First-principles data

## Ti3Sn (Pm-3m), +1.6% biaxial strain parallel to (001)
vdW-DF2 results
mean Fermi speed: 1.643 10⁵ m/s
strain energy E_s: 1.508 meV per atom
average in-plane stress (tensile positive): 0.681 GPa

## PdAg (Pmmn)
MS1 results
mean Fermi speed: 4.008 10⁵ m/s

## RuNi3 (Pm-3m)
rSCAN results
remark: doubtful
mean Fermi speed: 2.561 10⁵ m/s

## B2 IrAl
DFT (PBEsol) results
remark: doubtful
mean Fermi speed: 4.157 10⁵ m/s